First-principles data

We ran HSE06 on r2SCAN geometries on a Zn atom (bonded to 4 O; 2.44 Å from the defect) at interstitial H (charge -1; as a hydroxyl; nearest metals Zn at 2.4 Å, Zn at 2.4 Å, In at 2.5 Å, Ga at 2.6 Å and In at 2.6 Å) in non-crystalline InGaZnO4 formed by cooling at 270 kelvin per picosecond (remark: such values missed their lab check; a learned potential made the glass; metals trap two of the electrons, and in HSE06 such forms are almost never as stable as charge +1) and found that its ⁶⁷Zn quadrupolar coupling constant C_Q is -21.0 MHz.